Calculated properties

Calculations on the reaction Ir(EtCp)* + O* → Ir(cyclo[C(CHCH3)CHCHCHCH])* + OH* on Ir(211) with rev-vdW-DF2 yield a breaking C-H bond distance at the TS of 1.50 Å, a length of the forming H-O bond in the transition state of 1.12 Å, a magnitude of the imaginary frequency at the transition state in the rigid-slab approximation of 781 cm⁻¹, a net QTAIM charge on the adsorbate in the transition state of -0.29 e and a ΔZPE‡ (forward) of -0.12 eV.
Calculations on an O atom (in O3; bonded to 2 O) of reacted O3 (turned into CH3O3 (with CH3 from the slab, on Si)) on (101) face of alpha-cristobalite SiO<sub>2</sub> with 2.4 O-bound trimethylsilyl groups and 2.4 OH groups per square nanometre (coverage 0.61 per nm²) with r²SCAN ΔSCF on r²SCAN+rVV10 geometries (remark: not checked against measurements; one of several forms of this termination; other products may be lower; less sure, as electrons probably drifted into a level that the hole pulls down) yield a BE(O 1s) − BE(O 1s, O bonded to O in O<sub>3</sub> gas) of -1.92 eV and a final-state part of ΔBE(O 1s) vs. O bonded to O in O<sub>3</sub>(g) of -1.77 eV.
Calculations on interstitial C in 4H-SiC (space group P63mc) (net spin 1 μB at charge +1 and 2 μB at charge 0) with hybrid DFT (HSE06) (remark: the spin is unsure; such values missed their lab check) yield an emission bandwidth at 0 K for electron capture by a center of charge +1 of 0.45 eV and a spectral width of the emission at T = 0 K (h⁺ capture, initial q = 0) of 0.42 eV.
Calculations on a Ga atom (bonded to 4 O; 3.91 Å from the defect) at an O vacancy (charge 0; the missing O was bonded to 3 In and 1 Ga; nearest metals In at 1.7 Å, In at 2.2 Å, Ga at 2.2 Å, In at 2.3 Å and Ga at 3.5 Å) in amorphous InGaZnO4 with LAK on r²SCAN geometries (remark: such values missed their lab check; a learned potential made the glass; it may ionize in a larger cell) yield a C_Q(⁷¹Ga) of 19.7 MHz.
Calculations on the reaction Zn-O + H2O → Zn-OH + H-O of one molecule with one Zn-O bond in a-Zn<sub>2</sub>SiO<sub>4</sub> (at one 1.93 Å bond picked for a low transition state, with the attacked Zn bonded to 4 O, and the leaving O to 1 Si and 2 Zn at angles of 107° and 117° to the bond) with rev-vdW-DF2 on r²SCAN+rVV10 geometries (remark: the same calculation in r2SCAN+rVV10 missed its lab check on reaction energies; a learned potential made the glass; other bonds change too; the search is unsure in glasses with a metal; the attacked bond doesn't fully break) yield an overall reaction energy from the free gas molecule and guest-free glass to the product (negative if downhill) of -0.73 eV.
With hybrid DFT (HSE06), we obtain for V_O with 2 added H near the a-HfO<sub>2</sub>/a-InGaZnO<sub>4</sub> interface (2.4 Å into the amorphous InGaZnO4 from interface 1) (remark: one site in one model; includes a wider rearrangement of the stack; a lower structure may be missing; the passivant doesn't stay bonded at the defect; not checked against measurements) a defect passivation energy, H<sub>2</sub> molecule reference, mid-gap Fermi level of amorphous InGaZnO<sub>4</sub> (negative = energy released) of -3.88 eV.
With harmonic transition-state theory on RPBE//rev-vdW-DF2, we obtain for the reaction SiH* → H* + Si* on Si-terminated MnP-type RhSi(011) (axes b < a < c) a log10(k<sub>1</sub>/s⁻¹), forward step, T = 200 °C of 9.1, a log10(k<sub>1</sub>/s⁻¹), forward step, T = 300 °C of 9.8, a log10(k<sub>1</sub>/s⁻¹), forward step, T = 400 °C of 10.3 and a log10 k<sub>b</sub> (s⁻¹ per site, unit coverages) at 300 °C of 8.0.
Calculations on the cleavage of the Ge-H bond in GeH(GeH<sub>3</sub>)<sub>2</sub>-H (Ge cluster model) by aqueous OH⁻ (4 further explicit waters, etchant at 1 mol/L, direct path with no adduct) with ωB97M-V/SMD//B3LYP-D4 (remark: this method missed its lab check; no saddle was found, so a constrained structure stands in for it) yield a G(TS1) − G(separated reactants) for Ge-O formation and Ge-H cleavage at 25 °C of 118.2 kJ mol⁻¹.